DFT results

formula; system; theory; remark; enthalpy minus the summed enthalpies of the isolated reactants, all at 298 K [kJ mol⁻¹]
reactant complex of the gas-phase oxidative addition TaHCp2 + HF → TaH2Cp2F; triplet state; PW6B95-D3(BJ)//ωB97X-D3(BJ); "not checked against measurements; strong spin-orbit coupling is left out"; -36.2
reactant complex of the gas-phase ligand exchange NiCl2 + Si(CH3)3(N(CH3)2) → Ni(N(CH3)2)Cl + SiCl(CH3)3; triplet state; PW6B95-D3(BJ)//ωB97X-D3(BJ); not checked against measurements; -129.7
the reactant complex of the gas-phase protolysis NiCp2 + PH3 → Ni(PH2)Cp + CpH; triplet; PBE0-D3(BJ)//ωB97X-D3(BJ); not checked against measurements; -5.7
the product complex of the gas-phase abstraction Co(tmeda)Cl2 + NH2 → Co(CH3N(CH3)CH2CHN(CH3)CH3)Cl2 + NH3; "triplet; tmeda: tetramethylethylenediamine"; PBE0-D3(BJ)//ωB97X-D3(BJ); "not checked against measurements; spin-contaminated"; -126.8
reactant complex of the gas-phase abstraction Pt(MeCp)(CH3)3 + CF3 → Pt(cyclo[C(CH2)CHCHCHCH])(CH3)3 + CHF3; spin multiplicity 2; r²SCAN-D4//ωB97X-D3(BJ); not checked against measurements; -3.9
an intermediate of the gas-phase ligand exchange Hf(CH3O)4 + SiH2Cl2 → Hf(CH3O)3Cl + SiH2ClOCH3; singlet, with both the old and the new bonds; PW6B95-D3(BJ)//ωB97X-D3(BJ); not checked against measurements; -34.8
product complex of the gas-phase ligand exchange Ir(hfac)(CO)2 + BH3 → IrH(CO)2 + BH2OC(CF3)(CHC(CF3)(O)); "singlet; hfac: hexafluoroacetylacetonate"; PBE0-D3(BJ)//ωB97X-D3(BJ); not checked against measurements; -90.9
reactant complex of the gas-phase abstraction Ir(Me-amd)(CO)2 + NH2 → Ir(CH3NC(CH2)NCH3)(CO)2 + NH3; "doublet; Me-amd: N,N'-dimethylacetamidinate"; PBE0-D3(BJ)//ωB97X-D3(BJ); not checked against measurements; -18.4
the product complex of the gas-phase ligand exchange Nb(N(CH3)2)5 + Al(CH3)3 → Nb(N(CH3)2)4(CH3) + Al(N(CH3)2)(CH3)2; singlet; ωB97M-V//ωB97X-D3(BJ); not checked against measurements; -93.8
intermediate of the gas-phase ligand exchange Rh(Me-amd)(CO)2 + AlCl3 → RhCl(CO)2 + Al(Me-amd)Cl2; "singlet, with both the old and the new bonds; Me-amd: N,N'-dimethylacetamidinate"; PW6B95-D3(BJ)//ωB97X-D3(BJ); not checked against measurements; -183.2
the reactant complex of the gas-phase protolysis Sc(CH3O)2Br + CH3OH → Sc(CH3O)3 + HBr; singlet; PW6B95-D3(BJ)//ωB97X-D3(BJ); not checked against measurements; -104.4
exit-channel complex of the protolysis WOF3I(g) + HI(g) → WOF2I2(g) + HF(g); S = 0; ωB97M-V//ωB97X-D3(BJ); not checked against measurements; 1.6
post-reactive complex for Al(CH3)2Cl + BCl3 → Al(CH3)Cl2 + BCl2CH3 (ligand exchange, gas phase); S = 0; PBE0-D3(BJ)//ωB97X-D3(BJ); not checked against measurements; -143.2
gas-phase adduct of Al(CH3)3 with CH3SH preceding protonolysis to Al(CH3S)(CH3)2 and CH4; S = 0; ωB97M-V//ωB97X-D3(BJ); not checked against measurements; -55.2
reactant complex of the gas-phase protolysis Si(CH3)3(N(CH3)2) + CH3CH2OH → Si(CH3)2(N(CH3)2)(OCH2CH3) + CH4; S = 0; PW6B95-D3(BJ)//ωB97X-D3(BJ); not checked against measurements; -25.6
post-reactive complex for WH3Br2 + SiH4 → WH4Br + SiH3Br (ligand exchange, gas phase); spin multiplicity 2; r²SCAN-D4//ωB97X-D3(BJ); "not checked against measurements; strong spin-orbit coupling is left out"; -20.6
the reactant complex of the gas-phase ligand exchange Ni(acac)2 + SiCl4 → Ni(acac)Cl + SiCl3OC(CH3)(CHC(CH3)(O)); "triplet; acac: acetylacetonate"; PW6B95-D3(BJ)//ωB97X-D3(BJ); "not checked against measurements; a ground state's spin is unsure"; -24.9
gas-phase complex formed between RuCl4 and HN(CH3)2 before protolysis releases HCl and leaves Ru(N(CH3)2)Cl3; S = 0; r²SCAN-D4//ωB97X-D3(BJ); "not checked against measurements; a ground state's spin is unsure; spin-contaminated"; -123.9
gas-phase adduct of Ga(C2H5)3 with CH3SH preceding protonolysis to Ga(C2H5)2(CH3S) and C2H6; S = 0; PBE0-D3(BJ)//ωB97X-D3(BJ); not checked against measurements; -48.8
the product complex of the gas-phase protolysis Co(Me-amd)2 + HCl → Co(Me-amd)Cl + HMe-amd; "quartet; HMe-amd: N,N'-dimethylacetamidine, Me-amd: N,N'-dimethylacetamidinate"; PW6B95-D3(BJ)//ωB97X-D3(BJ); not checked against measurements; -157.6
the product complex of the gas-phase protolysis RhF6 + HN(CH3)2 → Rh(N(CH3)2)F5 + HF; quartet; r²SCAN-D4//ωB97X-D3(BJ); not checked against measurements; -233.7
pre-reactive complex of the gas-phase protonolysis reaction MoO2F2 + CH3CH(CH3)OH -> MoO2(CH3CH(CH3)O)F + HF; S = 0; PW6B95-D3(BJ)//ωB97X-D3(BJ); not checked against measurements; -64.5
prereaction complex for the ligand exchange GaH(CH3)2(g) + AlH3(g) → GaH2(CH3)(g) + AlH2(CH3)(g); S = 0; r²SCAN-D4//ωB97X-D3(BJ); not checked against measurements; -138.4
the product complex of the gas-phase silylation Sc(Me-amd)Cp2 + SiH4 → Sc(Me-amd)(SiH3)Cp + CpH; "singlet; Me-amd: N,N'-dimethylacetamidinate"; r²SCAN-D4//ωB97X-D3(BJ); not checked against measurements; 148.8